Computed values

PBEsol gives NbPO5 (P4/nmm) (remark: doubtful) an electron band mass of 1.64 m0.
PBEsol gives the (110) surface of zinc-blende CdSe (F-43m) (12.9 Å film) a nearest-neighbor distance averaged over all atoms of 2.600 Å, a film thickness (nucleus to nucleus) of 11.19 Å and a separation of the closest pair of atoms of 2.579 Å.
PBE gives InGa3P3As (P3m1) an a-axis lattice constant of 4.003 Å and a unit-cell edge length c of 13.22 Å.
HSE06 predicts that the Ga2AlNAs2(0 1 0) surface (Imm2) (7.7 Å film) has a theoretical E_g of 0.90 eV.
PBE predicts that FeNbO4 (F222) has a largest atomic spin magnetic moment of 3.557 μ_B.
HSE06 gives S-site Sb in a sheet of Ge4Se3S (1 in 4) a work function φ of 4.70 eV.
PBE gives the IrPtSi2(0 0 1) surface (P21/m) (12.2 Å film) a work function φ of 4.63 eV.
PBE+D3(BJ) predicts that S-site Sb (site 3 of 5) in HfSn4S10 (P-3m1) (3.33% Sb) (remark: doubtful: the moment doesn't fit the electron count, so bands are partly filled on this k-mesh) has a net spin magnetization integrated over the cell of 0.750 μ_B and a largest atomic spin magnetic moment of 0.123 μ_B.
revPBE+D3 gives a neutral vacancy on the O sublattice (site 2 of 2) in SiO2 (P6322) (36-atom cell) a theoretical widest band gap in the vicinity of the Fermi level of 5.531 eV and a theoretical highest occupied to lowest unoccupied eigenvalue gap of 5.531 eV. When undoped SiO2 (quartz, P3121) is measured, the band gap is 9.0 eV (approximate).
LDA predicts that the PtCuSn2(10-10) surface (P-3m1) (7.1 Å film) has an electronic DOS in a window of about ±0.2 eV centered on the Fermi energy of 0.443 states/eV per atom.
optB88-vdW predicts that neutral Ti on the Zr site in ZrTi2N3 (P-3m1) (24-atom cell, from the pure elements) (remark: doubtful: it includes the strain energy of another functional's geometry) has a formation enthalpy of -0.06 eV.
LDA gives Sb3GaSe2S2Te2 (Cm) (remark: doubtful: it includes the strain energy of another functional's geometry) an enthalpy of formation of -0.23 eV/atom.